With r2SCAN+SOC, we obtain for holes in MgCdTeSe (I212121) a 600 K Seebeck coefficient when doped to 1e+18 carriers per cubic centimeter of 618 uV/K, a 600 K Seebeck coefficient when doped to 1e+19 carriers per cubic centimeter of 422 uV/K, a 600 K Seebeck coefficient when doped to 1e+20 carriers per cubic centimeter of 246 uV/K and a 600 K Seebeck coefficient when doped to 1e+21 carriers per cubic centimeter of 118 uV/K.

Calculations on p-type carriers in Cu3Ba2P4 (#72) with HSE06+SOC yield a 600 K Seebeck coefficient when doped to 1e+18 carriers per cubic centimeter of -3 uV/K, a 600 K Seebeck coefficient when doped to 1e+19 carriers per cubic centimeter of -3 uV/K, a 600 K Seebeck coefficient when doped to 1e+20 carriers per cubic centimeter of -4 uV/K and a 600 K Seebeck coefficient when doped to 1e+21 carriers per cubic centimeter of -12 uV/K.